Computed values

Q: What does rev-vdW-DF2 give for the reaction Al(N(CH3)2)2(iPr-amd)* → Al(N(CH3)2)2* + iPr-amd* on Al-terminated Ni2Al3(10-11) (iPr-amd: N,N'-diisopropylacetamidinate) (remark: this method puts whole depositions too far uphill)?
A: The reaction energy for separately adsorbed reactants and products is -0.82 eV.

Q: What does PBE0-D3(BJ) on r²SCAN+rVV10 geometries give for the reaction Mg-O + HF → Mg-F + H-O of one molecule with one Mg-O bond in vitreous CaMgSi2O6 (at one 1.92 Å bond picked for a low transition state, with the attacked Mg bonded to 5 O, and the leaving O to 1 Si, 1 Mg and 1 Ca at angles of 119° and 131° to the bond) (remark: a learned potential made the glass; the molecule falls apart with no barrier; the attacked bond doesn't fully break)?
A: The theoretical HOMO–LUMO gap of the product cell at Γ is 6.67 eV.

Task: estimate the transition-state theory on r²SCAN+rVV10 result for the reaction N-Zr(C5H5)(NH2)2* + NH3 → N-Zr(NH2)3* + CpH (co-reactant's ligand exchange; following N-H* + ZrCp(NMe2)3 → N-Zr(C5H5)(NMe2)2* + HNMe2 and then N-Zr(C5H5)(NMe2)2* + NH3 → N-Zr(C5H5)(NH2)(NMe2)* + HNMe2 and then N-Zr(C5H5)(NH2)(NMe2)* + NH3 → N-Zr(C5H5)(NH2)2* + HNMe2; the grafted Zr is bonded to one NH of the surface) on β-Si3N4(0001) with 6.0 NH2 and 6.0 NH per nm² (1.50 nm² cell) (remark: this method missed its lab check on barriers; a higher saddle may lie on the way).
Answer: log10(k/s⁻¹) from the adsorbed state at 300 °C -2.4 and log10(k/s⁻¹) from the adsorbed state at 400 °C 0.1

Task: estimate the DFT-HSE06 result for Nb on Hf's site next to interstitial N in monoclinic HfO2 (P21/c) (charge -1, spin 1/2, about C1 symmetry, nucleus: Nb with 7 O at 2.00 to 2.33 Å and 1 N at 2.10 Å, part of the defect and with the most spin) (remark: transition-metal guests' couplings missed their lab check; this charge is never the stable one; the orbital term is left out, and may be large).
Answer: axial part (A∥ − A_iso)/2 of the niobium-93 hyperfine tensor -91.1 MHz

Q: What does DFT-PBEsol give for interstitial La in zinc-blende ZnS (F-43m) (in the lowest form on its migration path) (remark: not checked against measurements)?
A: The relaxation volume for q = +3, EF at the VBM is 43.7 Å³ and the relaxation volume for q = +3, EF at the CBM is 69.9 Å³.

Task: estimate the binary-encounter-Bethe (BEB) theory on G0W0 levels//ωB97X-D3(BJ) result for gaseous BMe2(dmp) (name: (3-dimethylaminopropyl)dimethylborane) (remark: not checked against measurements).
Answer: total electron-impact ionization cross section at 70 eV 26.1 Å², total electron-impact ionization cross section at 100 eV 25.2 Å², total electron-impact ionization cross section at 200 eV 19.7 Å², total electron-impact ionization cross section at 500 eV 11.4 Å² and total electron-impact ionization cross section at 1000 eV 6.90 Å²

Task: estimate the r²SCAN+rVV10 result for the reaction P=O + H2 → P(H)-OH of one molecule with one P=O bond in phosphosilicate glass with one P to eight Si (modelled as Si32P4O74) (at the bond with the lowest transition state found) (remark: barely checked against measurements; the glass is a bond-switching model; probably about 0.2 eV too low, to judge by coupled cluster on molecules).
Answer: ΔE‡ relative to the molecule's lowest minimum beside the bond 1.66 eV

Q: What does r²SCAN on r²SCAN+rVV10 geometries give for the reaction B-O + HCl → B-Cl + H-O of one molecule with one B-O bond in borosilicate glass with four B to 15 Si (modelled as Si30B8O72) (lowest found in a search over such bonds) (remark: the same calculation in r2SCAN+rVV10 missed its lab check on reaction energies; the glass is a bond-switching model)?
A: The reaction energy ΔE referenced to the isolated molecule and the bare glass, negative if favorable is -0.20 eV.